| Formula | System | Functional | Remark | Result |
|---|---|---|---|---|
| a-SiO$_2$ with an OH site density of 4.1 sites/nm² | reaction OH* + AcOH → OAc* + H2O (AcOH = acetic acid), supercell area of 1.45 nm² | r2SCAN+rVV10 | one patch of a glass that a learned potential made; the slab has a lower form | Bader charge of the reacting Si atom at the transition state 3.36 e; Bader charge of the reacting H atom at the transition state 0.66 e |
| beta-Si$_3$N$_4$ (0001) surface bearing 6.0 NH$_2$ and 6.0 NH per nm² | etch step (*N)2(*NH)Si(NH2) + HI(g) → (*N)2(*NH)SiI + NH3(g) (HI replacing NH2), cell area 1.50 nm² | r2SCAN+rVV10 | the saddle covers only a later part of the step; the saddle may be that of another motion | Bader charge of the reacting Si atom at the transition state 3.00 e; Bader charge of the reacting N atom at the transition state -1.13 e; Bader charge of the reacting I atom at the transition state -0.72 e; Bader charge of the reacting H atom at the transition state 0.40 e |